| compound | experimental value | functional | heat of formation [eV/atom] |
|---|---|---|---|
| beta-CuCl | CuCl (zincblende, F-43m): formation enthalpy = -134.7 kJ/mol (298 K) | MACE-MPA-0 (machine-learned potential) | -0.48 |